gaseous SiMe3(NMe2), name: (dimethylamino)trimethylsilane (DMATMS)
functional: binary-encounter-Bethe (BEB) theory on Hartree-Fock orbitals with an ωB97M-V threshold
remark: not checked against measurements
total electron-impact ionization cross section at 70 eV: 19.7 Å²
total electron-impact ionization cross section at 100 eV: 19.1 Å²
total electron-impact ionization cross section at 200 eV: 15.0 Å²
total electron-impact ionization cross section at 500 eV: 8.72 Å²
total electron-impact ionization cross section at 1000 eV: 5.26 Å²

gaseous GaBr2, name: gallium dibromide
functional: binary-encounter-Bethe (BEB) theory on Hartree-Fock orbitals with an ωB97M-V threshold
remark: not checked against measurements
total electron-impact ionization cross section at 70 eV: 10.8 Å²
total electron-impact ionization cross section at 100 eV: 10.1 Å²
total electron-impact ionization cross section at 200 eV: 7.75 Å²
total electron-impact ionization cross section at 500 eV: 4.54 Å²
total electron-impact ionization cross section at 1000 eV: 2.79 Å²

gaseous Ti(vinyl)(OMe)3, name: trimethoxo(vinyl)titanium
functional: binary-encounter-Bethe (BEB) theory on Hartree-Fock orbitals with an ωB97M-V threshold
remark: not checked against measurements; Hartree-Fock's electronic state may differ from DFT's
total electron-impact ionization cross section at 70 eV: 20.4 Å²
total electron-impact ionization cross section at 100 eV: 20.4 Å²
total electron-impact ionization cross section at 200 eV: 16.8 Å²
total electron-impact ionization cross section at 500 eV: 10.2 Å²
total electron-impact ionization cross section at 1000 eV: 6.23 Å²

gaseous OsOCl2, name: dichlorooxoosmium
functional: binary-encounter-Bethe (BEB) theory on Hartree-Fock orbitals with an ωB97M-V threshold
remark: not checked against measurements; Hartree-Fock's electronic state may differ from DFT's
total electron-impact ionization cross section at 70 eV: 11.6 Å²
total electron-impact ionization cross section at 100 eV: 11.4 Å²
total electron-impact ionization cross section at 200 eV: 9.27 Å²
total electron-impact ionization cross section at 500 eV: 5.54 Å²
total electron-impact ionization cross section at 1000 eV: 3.39 Å²

gaseous IrMe(CO)4, name: tetracarbonyl(methyl)iridium
functional: binary-encounter-Bethe (BEB) theory on Hartree-Fock orbitals with an ωB97M-V threshold
remark: not checked against measurements; Hartree-Fock's electronic state may differ from DFT's
total electron-impact ionization cross section at 70 eV: 17.9 Å²
total electron-impact ionization cross section at 100 eV: 18.2 Å²
total electron-impact ionization cross section at 200 eV: 15.4 Å²
total electron-impact ionization cross section at 500 eV: 9.48 Å²
total electron-impact ionization cross section at 1000 eV: 5.87 Å²

gaseous SnH3(OiPr), name: trihydrido(isopropoxo)tin
functional: binary-encounter-Bethe (BEB) theory on Hartree-Fock orbitals with an ωB97M-V threshold
remark: not checked against measurements
total electron-impact ionization cross section at 70 eV: 14.3 Å²
total electron-impact ionization cross section at 100 eV: 13.8 Å²
total electron-impact ionization cross section at 200 eV: 10.9 Å²
total electron-impact ionization cross section at 500 eV: 6.37 Å²
total electron-impact ionization cross section at 1000 eV: 3.85 Å²

gaseous GaFCl, name: chlorofluorogallium
functional: binary-encounter-Bethe (BEB) theory on Hartree-Fock orbitals with an ωB97M-V threshold
remark: not checked against measurements
total electron-impact ionization cross section at 70 eV: 6.58 Å²
total electron-impact ionization cross section at 100 eV: 6.59 Å²
total electron-impact ionization cross section at 200 eV: 5.56 Å²
total electron-impact ionization cross section at 500 eV: 3.55 Å²
total electron-impact ionization cross section at 1000 eV: 2.26 Å²

gaseous AsH2(NMe2), name: (dimethylamino)arsine
functional: binary-encounter-Bethe (BEB) theory on Hartree-Fock orbitals with an ωB97M-V threshold
remark: not checked against measurements
total electron-impact ionization cross section at 70 eV: 12.4 Å²
total electron-impact ionization cross section at 100 eV: 11.9 Å²
total electron-impact ionization cross section at 200 eV: 9.26 Å²
total electron-impact ionization cross section at 500 eV: 5.33 Å²
total electron-impact ionization cross section at 1000 eV: 3.21 Å²

gaseous SnH3Et, name: ethyltrihydridotin
functional: binary-encounter-Bethe (BEB) theory on Hartree-Fock orbitals with an ωB97M-V threshold
remark: not checked against measurements
total electron-impact ionization cross section at 70 eV: 10.7 Å²
total electron-impact ionization cross section at 100 eV: 10.1 Å²
total electron-impact ionization cross section at 200 eV: 7.65 Å²
total electron-impact ionization cross section at 500 eV: 4.33 Å²
total electron-impact ionization cross section at 1000 eV: 2.58 Å²

gaseous Mo(O)HCl, name: chlorohydridooxomolybdenum
functional: binary-encounter-Bethe (BEB) theory on Hartree-Fock orbitals with an ωB97M-V threshold
remark: not checked against measurements; Hartree-Fock's electronic state may differ from DFT's
total electron-impact ionization cross section at 70 eV: 8.73 Å²
total electron-impact ionization cross section at 100 eV: 8.63 Å²
total electron-impact ionization cross section at 200 eV: 7.02 Å²
total electron-impact ionization cross section at 500 eV: 4.22 Å²
total electron-impact ionization cross section at 1000 eV: 2.58 Å²

gaseous AlF, name: aluminium monofluoride
functional: binary-encounter-Bethe (BEB) theory on Hartree-Fock orbitals with an ωB97M-V threshold
remark: not checked against measurements
total electron-impact ionization cross section at 70 eV: 3.94 Å²
total electron-impact ionization cross section at 100 eV: 3.78 Å²
total electron-impact ionization cross section at 200 eV: 3.01 Å²
total electron-impact ionization cross section at 500 eV: 1.80 Å²
total electron-impact ionization cross section at 1000 eV: 1.10 Å²

gaseous Ga(acac)3, name: tris(acetylacetonato)gallium
functional: binary-encounter-Bethe (BEB) theory on Hartree-Fock orbitals with an ωB97M-V threshold
remark: not checked against measurements
total electron-impact ionization cross section at 70 eV: 44.1 Å²
total electron-impact ionization cross section at 100 eV: 44.0 Å²
total electron-impact ionization cross section at 200 eV: 36.4 Å²
total electron-impact ionization cross section at 500 eV: 22.1 Å²
total electron-impact ionization cross section at 1000 eV: 13.6 Å²

gaseous Sn(OtBu)4, name: tetrakis(tert-butoxo)tin
functional: binary-encounter-Bethe (BEB) theory on Hartree-Fock orbitals with an ωB97M-V threshold
remark: not checked against measurements
total electron-impact ionization cross section at 70 eV: 50.1 Å²
total electron-impact ionization cross section at 100 eV: 49.5 Å²
total electron-impact ionization cross section at 200 eV: 40.0 Å²
total electron-impact ionization cross section at 500 eV: 23.8 Å²
total electron-impact ionization cross section at 1000 eV: 14.5 Å²

gaseous Te(SiH3)Cl, name: chloro(silyl)tellurium
functional: binary-encounter-Bethe (BEB) theory on Hartree-Fock orbitals with an ωB97M-V threshold
remark: not checked against measurements
total electron-impact ionization cross section at 70 eV: 12.5 Å²
total electron-impact ionization cross section at 100 eV: 11.5 Å²
total electron-impact ionization cross section at 200 eV: 8.48 Å²
total electron-impact ionization cross section at 500 eV: 4.69 Å²
total electron-impact ionization cross section at 1000 eV: 2.77 Å²

gaseous GeI3, name: triiodogermyl radical
functional: binary-encounter-Bethe (BEB) theory on Hartree-Fock orbitals with an ωB97M-V threshold
remark: not checked against measurements
total electron-impact ionization cross section at 70 eV: 18.3 Å²
total electron-impact ionization cross section at 100 eV: 16.6 Å²
total electron-impact ionization cross section at 200 eV: 11.9 Å²
total electron-impact ionization cross section at 500 eV: 6.46 Å²
total electron-impact ionization cross section at 1000 eV: 3.79 Å²

gaseous IrH2, name: iridium dihydride
functional: binary-encounter-Bethe (BEB) theory on Hartree-Fock orbitals with an ωB97M-V threshold
remark: not checked against measurements; Hartree-Fock's electronic state may differ from DFT's
total electron-impact ionization cross section at 70 eV: 7.87 Å²
total electron-impact ionization cross section at 100 eV: 7.55 Å²
total electron-impact ionization cross section at 200 eV: 5.96 Å²
total electron-impact ionization cross section at 500 eV: 3.51 Å²
total electron-impact ionization cross section at 1000 eV: 2.13 Å²

gaseous PhPO3H2, name: phenylphosphonic acid
functional: binary-encounter-Bethe (BEB) theory on Hartree-Fock orbitals with an ωB97M-V threshold
remark: not checked against measurements
total electron-impact ionization cross section at 70 eV: 18.5 Å²
total electron-impact ionization cross section at 100 eV: 18.5 Å²
total electron-impact ionization cross section at 200 eV: 15.2 Å²
total electron-impact ionization cross section at 500 eV: 9.21 Å²
total electron-impact ionization cross section at 1000 eV: 5.65 Å²

gaseous CCl2I2, name: dichlorodiiodomethane
functional: binary-encounter-Bethe (BEB) theory on Hartree-Fock orbitals with an ωB97M-V threshold
remark: not checked against measurements
total electron-impact ionization cross section at 70 eV: 17.5 Å²
total electron-impact ionization cross section at 100 eV: 16.4 Å²
total electron-impact ionization cross section at 200 eV: 12.3 Å²
total electron-impact ionization cross section at 500 eV: 6.91 Å²
total electron-impact ionization cross section at 1000 eV: 4.11 Å²

gaseous TeHI, name: hydridoiodotellurium
functional: binary-encounter-Bethe (BEB) theory on Hartree-Fock orbitals with an ωB97M-V threshold
remark: not checked against measurements
total electron-impact ionization cross section at 70 eV: 10.7 Å²
total electron-impact ionization cross section at 100 eV: 9.69 Å²
total electron-impact ionization cross section at 200 eV: 6.91 Å²
total electron-impact ionization cross section at 500 eV: 3.74 Å²
total electron-impact ionization cross section at 1000 eV: 2.19 Å²

gaseous CrF, name: chromium monofluoride
functional: binary-encounter-Bethe (BEB) theory on Hartree-Fock orbitals with an ωB97M-V threshold
remark: not checked against measurements; Hartree-Fock's electronic state may differ from DFT's
total electron-impact ionization cross section at 70 eV: 4.44 Å²
total electron-impact ionization cross section at 100 eV: 4.51 Å²
total electron-impact ionization cross section at 200 eV: 3.96 Å²
total electron-impact ionization cross section at 500 eV: 2.59 Å²
total electron-impact ionization cross section at 1000 eV: 1.65 Å²

gaseous triaz, name: the neutral radical of the 1,3-diisopropyltriazenido ligand
functional: binary-encounter-Bethe (BEB) theory on Hartree-Fock orbitals with an ωB97M-V threshold
remark: not checked against measurements
total electron-impact ionization cross section at 70 eV: 20.3 Å²
total electron-impact ionization cross section at 100 eV: 20.1 Å²
total electron-impact ionization cross section at 200 eV: 16.3 Å²
total electron-impact ionization cross section at 500 eV: 9.66 Å²
total electron-impact ionization cross section at 1000 eV: 5.88 Å²

gaseous Ga(O2CH), name: (formato)gallium
functional: binary-encounter-Bethe (BEB) theory on Hartree-Fock orbitals with an ωB97M-V threshold
remark: not checked against measurements
total electron-impact ionization cross section at 70 eV: 7.22 Å²
total electron-impact ionization cross section at 100 eV: 7.33 Å²
total electron-impact ionization cross section at 200 eV: 6.30 Å²
total electron-impact ionization cross section at 500 eV: 4.05 Å²
total electron-impact ionization cross section at 1000 eV: 2.59 Å²

gaseous SiH3(NH2), name: aminosilane
functional: binary-encounter-Bethe (BEB) theory on Hartree-Fock orbitals with an ωB97M-V threshold
remark: not checked against measurements
total electron-impact ionization cross section at 70 eV: 6.85 Å²
total electron-impact ionization cross section at 100 eV: 6.55 Å²
total electron-impact ionization cross section at 200 eV: 5.06 Å²
total electron-impact ionization cross section at 500 eV: 2.90 Å²
total electron-impact ionization cross section at 1000 eV: 1.74 Å²

gaseous Ba(OH)2, name: dihydroxobarium
functional: binary-encounter-Bethe (BEB) theory on Hartree-Fock orbitals with an ωB97M-V threshold
remark: not checked against measurements; too low, as an outer core shell is left out
total electron-impact ionization cross section at 70 eV: 8.20 Å²
total electron-impact ionization cross section at 100 eV: 7.99 Å²
total electron-impact ionization cross section at 200 eV: 6.42 Å²
total electron-impact ionization cross section at 500 eV: 3.82 Å²
total electron-impact ionization cross section at 1000 eV: 2.33 Å²